DFT results

Crystal; Symmetry; System; Functional; Remark; WF [eV]
NbFeNiGa; I-4m2; (100) surface, 7.7 Å film; mBEEF; -; 4.35
VW; -; thin film exposing the (100) face, thickness ≈ 8 Å, Zr substituted for the outermost V; DFT (PBEsol); -; 3.86
Ta5Mo2; I4/mmm; (100) surface, 4.8 Å film; r2SCAN+SOC; -; 3.72
Nb2WTiO8; Cmmm; (100) face, 10.2 Å thick film; HSE06 hybrid DFT; -; 3.92
MgHfNiZn; F-43m; (110) face, 11.1 Å thick film; vdW-DF-cx; -; 3.65
MgPd3P; -; thin film exposing the (010) face, ca. 8 Å thick, in the ordered crystal's own setting, outermost Mg sites occupied by Zn; r2SCAN meta-GGA; -; 4.88
Co3AlSi5; C2/c; (110) face, 9.7 Å thick film; r2SCAN meta-GGA; -; 4.73
PdSnSe3; P21/m; two-dimensional (2D) nanosheet, number of layers: 1; optB88-vdW; doubtful; 5.23
UPt2Sn; P63/mmc; (11-20) surface, 6.2 Å film; r2SCAN meta-GGA; doubtful; 3.86
MgZr2; -; thin film exposing the (10-11) face, thickness ≈ 14 Å, In substituted for the outermost Mg; r2SCAN meta-GGA; -; 3.82
HfNbMn2; P4/mmm; (110) surface, 8.7 Å film; HSE06 hybrid DFT; doubtful; 4.26
KMnSb; P4/nmm; (100) face, 6.8 Å thick film; DFT (PBEsol); not the ground state; 2.35
ordered FeGa0.2Al0.8; P4/mmm; (110) face, 8.1 Å thick film; HSE06 hybrid DFT; doubtful; 4.74
YSc2S3; P-3m1; (11-20) face, 7.4 Å thick film; DFT-LDA; -; 3.24
Ta2Nb; P-3m1; (10-10) surface, 4.0 Å film; DFT (PBEsol); -; 4.20
RhNiZn2; Fm-3m; (110) face, 4.1 Å thick film; r2SCAN meta-GGA; -; 4.65
Nb2RuTe4; -; thin film exposing the (110) face, ca. 11 Å thick, in the ordered crystal's own setting, outermost Te sites occupied by Se; r2SCAN meta-GGA; -; 4.76
Ba4SrAu; P21/m; (010) face, 4.2 Å thick film; BLYP+D3(BJ); -; 0.70
In4AsSb3; C2/m; (010) surface, 6.2 Å film; DFT-LDA; -; 4.56
Co4Zn; I4/m; (110) face, 7.8 Å thick film; DFT (PBEsol); -; 4.49
YAl; Cmcm; (001) surface, 11.0 Å film; DFT (PBEsol); -; 3.50
Sc4Pd2Ag; -; thin film exposing the (0001) face, ca. 15 Å thick, in the ordered crystal's own setting, outermost Sc sites occupied by Er; r2SCAN meta-GGA; -; 2.41
ordered HfAs0.5P0.5; R-3m; (10-10) face, 6.4 Å thick film; DFT (PBEsol); -; 4.34
HfZr3CN3; P4mm; (110) face, 11.4 Å thick film; HSE06 hybrid DFT; -; 2.29